DFT results

A neutral Co-on-Si antisite in CoSi2 [R-3m] (under -2.25% of biaxial strain in the (111) plane, 24-atom cell) was studied in GGA-PBEsol, where its average outward relaxation of the first-neighbor shell around the defect equals -0.013 Å and its greatest distance moved by any host atom equals 0.029 Å.
Within GGA-PBE, a neutral vacant Mo site in tetragonal ordered W0.5Mo0.5O3 [P4mm] (32-atom supercell) is found to have an average outward relaxation of the first-neighbor shell around the defect of -0.395 Å and a greatest distance moved by any host atom of 1.719 Å.
Within rev-vdW-DF2, a neutral vacant H site in monoclinic H2MnO2 [C2/m] (30-atom supercell) is found to have an average outward relaxation of the first-neighbor shell around the defect of 0.131 Å and a greatest distance moved by any host atom of 0.490 Å.
Within r²SCAN, a neutral S-on-Sb antisite in CoSbS [P213] (24-atom cell) is found to have an average outward relaxation of the first-neighbor shell around the defect of -0.151 Å and a greatest distance moved by any host atom of 0.171 Å.
Within GGA-PBEsol, a neutral N vacancy (site 1 of 2) in Ta2N [P-31m] (27-atom cell) is found to have an average outward relaxation of the first-neighbor shell around the defect of -0.004 Å and a greatest distance moved by any host atom of 0.019 Å.
A neutral Zn vacancy (site 1 of 3) in Mg2CdZn3Te6 [P3m1] (36-atom cell) was studied in GGA-PBEsol, where its average outward relaxation of the first-neighbor shell around the defect equals -0.132 Å and its greatest distance moved by any host atom equals 0.342 Å.
Within GGA-PBE, a neutral As-on-Sb antisite in CuPt-ordered GaAs0.5Sb0.5 [R3m] (28-atom supercell) is found to have an average outward relaxation of the first-neighbor shell around the defect of -0.134 Å and a greatest distance moved by any host atom of 0.138 Å.
A neutral vacant In site (next to 4 P) in tetragonal In3P2As [I-4m2] (30-atom supercell) was studied in GGA-PBEsol, where its average outward relaxation of the first-neighbor shell around the defect equals -0.226 Å and its greatest distance moved by any host atom equals 0.227 Å.
Within GGA-PBE, a neutral Sb-on-Bi antisite in Rb2Mg2SbBi [P4mm] (24-atom cell) is found to have an average outward relaxation of the first-neighbor shell around the defect of -0.014 Å and a greatest distance moved by any host atom of 0.032 Å.
A neutral Pb-on-Se antisite (site 2 of 3) in triclinic ordered PbSe0.5Te0.5 [P1] (24-atom supercell) was studied in r²SCAN, where its average outward relaxation of the first-neighbor shell around the defect equals 0.065 Å and its greatest distance moved by any host atom equals 0.120 Å.
A neutral vacant Co site in orthorhombic Cd3CoS4 [Amm2] (32-atom supercell) was studied in GGA-PBE, where its average outward relaxation of the first-neighbor shell around the defect equals 0.252 Å and its greatest distance moved by any host atom equals 0.524 Å.
Within GGA-PBEsol, a neutral vacant Si site (site 4 of 4) in monoclinic ordered Sn0.2Si0.8C [Cm] (30-atom supercell) is found to have an average outward relaxation of the first-neighbor shell around the defect of 0.178 Å and a greatest distance moved by any host atom of 0.228 Å.
Within PBE+D3(BJ), a neutral vacant Se site (site 2 of 4) in trigonal TiSnSe4 [P3m1] (24-atom supercell) is found to have an average outward relaxation of the first-neighbor shell around the defect of -0.024 Å and a greatest distance moved by any host atom of 0.558 Å.
Within GGA-PBEsol, a neutral vacant Cu site in L11 NiCu (32-atom supercell) is found to have an average outward relaxation of the first-neighbor shell around the defect of -0.035 Å and a greatest distance moved by any host atom of 0.047 Å.
A neutral Cu-on-Au antisite in rhombohedral Ni4AuCuSn2 [R-3m] (32-atom supercell) was studied in GGA-PBEsol, where its average outward relaxation of the first-neighbor shell around the defect equals -0.075 Å and its greatest distance moved by any host atom equals 0.092 Å.
A neutral vacant S site (site 1 of 4) in rhombohedral GeSb2S4 [R3m] (28-atom supercell) was studied in rev-vdW-DF2, where its average outward relaxation of the first-neighbor shell around the defect equals 0.101 Å and its greatest distance moved by any host atom equals 0.878 Å.
A neutral Mg-on-Zn antisite (site 2 of 2) in trigonal MgZn5O6 [P31m] (36-atom supercell) was studied in GGA-PBE, where its average outward relaxation of the first-neighbor shell around the defect equals -0.020 Å and its greatest distance moved by any host atom equals 0.033 Å.
Within GGA-PBE, a neutral Ge-on-Zr antisite (site 2 of 2) in tetragonal ordered ZrGe0.5Si0.5O4 [I-4] (24-atom supercell) is found to have an average outward relaxation of the first-neighbor shell around the defect of -0.034 Å and a greatest distance moved by any host atom of 0.106 Å.
Within GGA-PBEsol, a neutral Sn-on-Ge antisite (site 1 of 3) in monoclinic ordered Sn0.4Ge0.6Se0.6Te0.4 [Cm] (30-atom supercell) is found to have an average outward relaxation of the first-neighbor shell around the defect of 0.093 Å and a greatest distance moved by any host atom of 0.115 Å.
Within GGA-PBEsol, a neutral vacant N site in hexagonal ScV2N2Br [P-6m2] (24-atom supercell) is found to have an average outward relaxation of the first-neighbor shell around the defect of 0.168 Å and a greatest distance moved by any host atom of 0.171 Å.
Within PBE+D3(BJ), a neutral vacant W site (site 3 of 3) in orthorhombic ordered W0.75Mo0.25S2 [Pmm2] (24-atom supercell) is found to have an average outward relaxation of the first-neighbor shell around the defect of -0.014 Å and a greatest distance moved by any host atom of 0.048 Å.
Within GGA-PBEsol, a neutral N vacancy (next to 1 Al and 3 Ga) in GaAlNAs [P3m1] (32-atom cell) is found to have an average outward relaxation of the first-neighbor shell around the defect of -0.016 Å and a greatest distance moved by any host atom of 0.242 Å.
A neutral vacant B site in cristobalite-like BPO4 (48-atom supercell) was studied in r²SCAN, where its average outward relaxation of the first-neighbor shell around the defect equals 0.131 Å and its greatest distance moved by any host atom equals 0.210 Å.
Within GGA-PBE, a neutral Ti vacancy in HfTiC2 [R-3m] (28-atom cell) is found to have an average outward relaxation of the first-neighbor shell around the defect of 0.104 Å and a greatest distance moved by any host atom of 0.110 Å.
Within GGA-PBEsol, a neutral vacant Na site (next to 6 Br) in hexagonal Na2NBr [P-6m2] (32-atom supercell) is found to have an average outward relaxation of the first-neighbor shell around the defect of 0.036 Å and a greatest distance moved by any host atom of 0.185 Å.
A neutral S-on-Br antisite in SbSBr [Pnma] (24-atom cell) was studied in PBE+D3(BJ), where its average outward relaxation of the first-neighbor shell around the defect equals -0.176 Å and its greatest distance moved by any host atom equals 0.178 Å.
A neutral Fe-on-Co antisite in rhombohedral Fe2Co [R32] (24-atom supercell) was studied in GGA-PBEsol, where its average outward relaxation of the first-neighbor shell around the defect equals -0.004 Å and its greatest distance moved by any host atom equals 0.007 Å.
Within GGA-PBEsol, a neutral Se-on-Te antisite in PtSeTe [P3m1] (27-atom cell) is found to have an average outward relaxation of the first-neighbor shell around the defect of -0.030 Å and a greatest distance moved by any host atom of 0.046 Å.
A neutral Si-on-Ni antisite in rhombohedral CoNiSi4 [R-3m] (24-atom supercell) was studied in r²SCAN, where its average outward relaxation of the first-neighbor shell around the defect equals 0.093 Å and its greatest distance moved by any host atom equals 0.096 Å.
Within GGA-PBEsol, a neutral As-on-Al antisite in monoclinic Ga2AlAs3 [Cm] (30-atom supercell) is found to have an average outward relaxation of the first-neighbor shell around the defect of 0.118 Å and a greatest distance moved by any host atom of 0.142 Å.
A neutral Al-on-As antisite (site 1 of 6) in triclinic In5AlAs6 [P1] (24-atom supercell) was studied in r²SCAN, where its average outward relaxation of the first-neighbor shell around the defect equals 0.028 Å and its greatest distance moved by any host atom equals 0.077 Å.
A neutral vacant O site in tetragonal ZrO2 [P4_2/nmc] (24-atom supercell) was studied in DFT-LDA, where its average outward relaxation of the first-neighbor shell around the defect equals -0.042 Å and its greatest distance moved by any host atom equals 0.081 Å.